Calculated properties

According to r2SCAN, an O atom (bonded to 1 In and 3 Zn; 3.19 Å from the defect) at an O vacancy holding one H (charge -1; as H on metal; the missing O was bonded to 2 In and 1 Ga; nearest metals Ga at 1.9 Å, In at 2.0 Å, In at 2.2 Å, Zn at 3.3 Å and Zn at 3.4 Å) in low-density a-InGaZnO<sub>4</sub> (ρ = 4.75 g/cm³) (remark: not checked against measurements; a learned potential made the glass; the structure isn't a minimum in HSE06; metals trap two of the electrons, and in HSE06 such forms are almost never as stable as charge +1; without the cell's charged background, about 0.2 eV higher per unit of positive charge; with the core hole its sign may differ) has an initial-state O 1s binding-energy shift (relative to its element's mean in the defect-free film) of -0.29 eV and an initial-state O 1s binding-energy shift (relative to the same atom without the defect) of -0.11 eV. At the r2SCAN level, an O atom (bonded to 4 In; 3.34 Å from the defect) at an O vacancy holding one H (charge +1; as H on metal; the missing O was bonded to 3 In; nearest metals In at 1.9 Å, In at 2.2 Å, In at 2.8 Å, In at 3.3 Å and In at 3.6 Å) in amorphous 10:1:1 indium-gallium-zinc oxide (remark: not checked against measurements; a learned potential made the glass; without the cell's charged background, about 0.2 eV higher per unit of positive charge; with the core hole its sign may differ) shows an initial-state O 1s binding-energy shift (relative to its element's mean in the defect-free film) of 0.36 eV and an initial-state O 1s binding-energy shift (relative to the same atom without the defect) of 0.23 eV. At the r2SCAN level, an O atom (bonded to 2 In and 3 Zn; 2.82 Å from the defect) at interstitial H (charge -1; as H on metal; nearest metals Zn at 1.8 Å, Zn at 1.9 Å, In at 2.1 Å, Zn at 2.9 Å and Zn at 3.0 Å) in amorphous oxide of In and Zn in the atomic ratio 1:3 (remark: not checked against measurements; a learned potential made the glass; usually not the lowest form at this charge; without the cell's charged background, about 0.2 eV higher per unit of positive charge; with the core hole its sign may differ) shows an initial-state O 1s binding-energy shift (relative to its element's mean in the defect-free film) of 0.23 eV and an initial-state O 1s binding-energy shift (relative to the same atom without the defect) of -0.02 eV. According to r2SCAN, an O atom (bonded to 1 In, 2 Ga and 1 Zn; 3.22 Å from the defect) at an O vacancy (charge +2; the missing O was bonded to 1 Ga and 3 Zn; nearest metals Zn at 2.2 Å, Zn at 2.4 Å, Ga at 2.7 Å, Zn at 2.9 Å and In at 3.5 Å) in amorphous 1:2:1 indium-gallium-zinc oxide (remark: not checked against measurements; a learned potential made the glass; without the cell's charged background, about 0.2 eV higher per unit of positive charge; with the core hole its sign may differ) has an initial-state O 1s binding-energy shift (relative to its element's mean in the defect-free film) of 0.25 eV and an initial-state O 1s binding-energy shift (relative to the same atom without the defect) of 0.13 eV. According to r2SCAN, an O atom (bonded to 2 In and 1 Zn; 3.19 Å from the defect) at interstitial H (charge -1; as a hydroxyl; nearest metals Zn at 2.6 Å, In at 2.7 Å, In at 2.7 Å, In at 2.8 Å and Zn at 3.0 Å) in amorphous In-Ga-Zn oxide (In:Ga:Zn = 2:1:2) (remark: not checked against measurements; a learned potential made the glass; metals trap two of the electrons, and in HSE06 such forms are almost never as stable as charge +1; includes a lasting rearrangement of the glass; without the cell's charged background, about 0.2 eV higher per unit of positive charge; with the core hole its sign may differ) has an initial-state O 1s binding-energy shift (relative to its element's mean in the defect-free film) of -0.33 eV and an initial-state O 1s binding-energy shift (relative to the same atom without the defect) of 0.05 eV. At the r2SCAN level, an O atom (bonded to 4 Zn; 2.54 Å from the defect) at interstitial H (charge -1; as H on metal; nearest metals Zn at 1.6 Å, Zn at 1.9 Å, Zn at 2.4 Å, Zn at 2.4 Å and Zn at 2.9 Å) in amorphous In-Zn oxide (In:Zn = 1:5) (remark: not checked against measurements; a learned potential made the glass; usually not the lowest form at this charge; without the cell's charged background, about 0.2 eV higher per unit of positive charge; with the core hole its sign may differ) shows an initial-state O 1s binding-energy shift (relative to its element's mean in the defect-free film) of 0.23 eV and an initial-state O 1s binding-energy shift (relative to the same atom without the defect) of -0.03 eV. According to r2SCAN, an O atom (bonded to 1 Ga and 2 Zn; 2.60 Å from the defect) at interstitial H (charge -1; as H on metal; nearest metals In at 1.7 Å, Zn at 1.9 Å, Ga at 2.3 Å, Ga at 2.9 Å and In at 3.3 Å) in amorphous 1:3:2 indium-gallium-zinc oxide (remark: not checked against measurements; a learned potential made the glass; usually not the lowest form at this charge; without the cell's charged background, about 0.2 eV higher per unit of positive charge; with the core hole its sign may differ) has an initial-state O 1s binding-energy shift (relative to its element's mean in the defect-free film) of -0.23 eV and an initial-state O 1s binding-energy shift (relative to the same atom without the defect) of -0.04 eV. According to r2SCAN, an O atom (neighbours Zn at 1.88 Å (which has 4 O), In at 2.13 Å (5 O), In at 2.26 Å (6 O), In at 2.48 Å (6 O)) in amorphous In-Ga-Zn oxide (In:Ga:Zn = 1:1:2) (defect-free, quenched sample 2) (remark: not checked against measurements; a learned potential made the glass) has an initial-state O 1s binding-energy shift (relative to its element's mean in the defect-free film) of -0.21 eV. According to r2SCAN, an O atom (bonded to 2 In and 1 Zn; 3.16 Å from the defect) at interstitial H (charge -1; as a hydroxyl; nearest metals In at 2.5 Å, Zn at 2.5 Å, In at 2.6 Å, In at 2.6 Å and Zn at 2.7 Å) in amorphous 2:1:1 indium-gallium-zinc oxide (remark: not checked against measurements; a learned potential made the glass; metals trap two of the electrons, and in HSE06 such forms are almost never as stable as charge +1; without the cell's charged background, about 0.2 eV higher per unit of positive charge; with the core hole its sign may differ) has an initial-state O 1s binding-energy shift (relative to its element's mean in the defect-free film) of -0.34 eV and an initial-state O 1s binding-energy shift (relative to the same atom without the defect) of -0.22 eV. According to r2SCAN, an O atom (bonded to 3 In and 1 Zn; 2.71 Å from the defect) at an O vacancy holding one H (charge -1; as H on metal; the missing O was bonded to 3 In; nearest metals In at 1.9 Å, In at 2.0 Å, In at 2.4 Å, In at 2.7 Å and Zn at 4.0 Å) in amorphous oxide of In and Zn in the atomic ratio 5:1 (remark: not checked against measurements; a learned potential made the glass; the structure isn't a minimum in HSE06; it may ionize in a larger cell; metals trap two of the electrons, and in HSE06 such forms are almost never as stable as charge +1; without the cell's charged background, about 0.2 eV higher per unit of positive charge; with the core hole its sign may differ) has an initial-state O 1s binding-energy shift (relative to its element's mean in the defect-free film) of -0.03 eV and an initial-state O 1s binding-energy shift (relative to the same atom without the defect) of 0.04 eV. At the r2SCAN level, an O atom (bonded to 2 In and 1 Ga; 3.44 Å from the defect) at an O vacancy (charge +2; the missing O was bonded to 4 In; nearest metals In at 2.0 Å, In at 2.2 Å, In at 2.3 Å, In at 3.0 Å and Ga at 3.2 Å) in amorphous oxide of In and Ga in the atomic ratio 3:1 (remark: not checked against measurements; a learned potential made the glass; without the cell's charged background, about 0.2 eV higher per unit of positive charge; with the core hole its sign may differ) shows an initial-state O 1s binding-energy shift (relative to its element's mean in the defect-free film) of -0.15 eV and an initial-state O 1s binding-energy shift (relative to the same atom without the defect) of 0.23 eV. According to r2SCAN, an O atom (bonded to 3 In; to 4 In without the defect; 3.09 Å from the defect) at an O vacancy holding two H (charge 0; as two H on metals; the missing O was bonded to 4 In; nearest metals In at 2.1 Å, In at 2.2 Å, In at 2.7 Å, In at 3.0 Å and In at 3.5 Å) in amorphous oxide of In and Zn in the atomic ratio 2:1 (remark: not checked against measurements; a learned potential made the glass; the structure isn't a minimum in HSE06; with the core hole its sign may differ) has an initial-state O 1s binding-energy shift (relative to its element's mean in the defect-free film) of -0.78 eV and an initial-state O 1s binding-energy shift (relative to the same atom without the defect) of -0.12 eV. At the r2SCAN level, an O atom (bonded to 3 In and 1 Zn; 3.34 Å from the defect) at an O vacancy holding one H (charge +1; as H on metal; the missing O was bonded to 3 In and 1 Ga; nearest metals In at 2.0 Å, In at 2.2 Å, In at 2.3 Å, Ga at 2.8 Å and Zn at 3.2 Å) in amorphous In-Ga-Zn oxide (In:Ga:Zn = 3:1:2) (remark: not checked against measurements; a learned potential made the glass; without the cell's charged background, about 0.2 eV higher per unit of positive charge; with the core hole its sign may differ) shows an initial-state O 1s binding-energy shift (relative to its element's mean in the defect-free film) of -0.20 eV and an initial-state O 1s binding-energy shift (relative to the same atom without the defect) of 0.00 eV. According to r2SCAN, an O atom (bonded to 2 In and 1 Zn; to 3 In and 1 Zn without the defect; 2.77 Å from the defect) at an O vacancy holding one H (charge +1; as H on metal; the missing O was bonded to 1 In, 2 Ga and 1 Zn; nearest metals Ga at 1.8 Å, Zn at 2.0 Å, Ga at 2.3 Å, In at 2.6 Å and In at 3.3 Å) in amorphous 2:1:3 indium-gallium-zinc oxide (remark: not checked against measurements; a learned potential made the glass; without the cell's charged background, about 0.2 eV higher per unit of positive charge; with the core hole its sign may differ) has an initial-state O 1s binding-energy shift (relative to its element's mean in the defect-free film) of 0.17 eV and an initial-state O 1s binding-energy shift (relative to the same atom without the defect) of -0.02 eV. At the r2SCAN level, an O atom (bonded to 1 In, 1 Ga and 1 Zn; 2.72 Å from the defect) at interstitial H (charge -1; as H on metal; nearest metals Ga at 1.6 Å, Zn at 2.0 Å, Zn at 2.1 Å, Zn at 3.2 Å and Zn at 3.3 Å) in amorphous 1:3:6 indium-gallium-zinc oxide (remark: not checked against measurements; a learned potential made the glass; usually not the lowest form at this charge; without the cell's charged background, about 0.2 eV higher per unit of positive charge; with the core hole its sign may differ) shows an initial-state O 1s binding-energy shift (relative to its element's mean in the defect-free film) of -0.53 eV and an initial-state O 1s binding-energy shift (relative to the same atom without the defect) of -0.62 eV. At the r2SCAN level, an O atom (bonded to 4 Zn; 2.90 Å from the defect) at an O vacancy (charge 0; the missing O was bonded to 1 In and 3 Zn; nearest metals In at 1.9 Å, Zn at 2.0 Å, Zn at 2.5 Å, Zn at 2.6 Å and Zn at 3.3 Å) in amorphous In-Zn oxide (In:Zn = 1:2) (remark: not checked against measurements; a learned potential made the glass; the structure isn't a minimum in HSE06; includes a lasting rearrangement of the glass; with the core hole its sign may differ) shows an initial-state O 1s binding-energy shift (relative to its element's mean in the defect-free film) of 0.10 eV and an initial-state O 1s binding-energy shift (relative to the same atom without the defect) of 0.15 eV.